| Crystal | System | Method | Remark | Log10 of the rate of crossing the barrier in s⁻¹ (from the gas at 1 Torr, per free site, 100 °C) | Log10 of the rate of crossing the barrier in s⁻¹ (from the gas at 1 Torr, per free site, 200 °C) | Log10 of the rate of crossing the barrier in s⁻¹ (from the gas at 1 Torr, per free site, 300 °C) | Log10 of the rate of crossing the barrier in s⁻¹ (from the gas at 1 Torr, per free site, 400 °C) | Log10 of the rate constant of crossing the barrier in s⁻¹ (from the adsorbed state, 100 °C) | Log10 of the rate constant of crossing the barrier in s⁻¹ (from the adsorbed state, 200 °C) |
|---|---|---|---|---|---|---|---|---|---|
| α-cristobalite SiO2(101) with 4.9 single silanols per nm² | reaction O-SiH2(NEt2)* + O3 → O-SiH(NEt2)(OOOH)* (oxidant's insertion; following O-H* + SiH2(NEt2)2 → O-SiH2(NEt2)* + HNEt2; the grafted Si is bonded to one O of the surface), 1.63 nm² cell | transition-state theory on HSE06-D3(BJ)//r2SCAN+rVV10 | not checked against measurements; a lower path may exist; one determinant describes ozone poorly | -0.1 | 0.4 | 0.7 | 1.0 | 9.6 | 10.4 |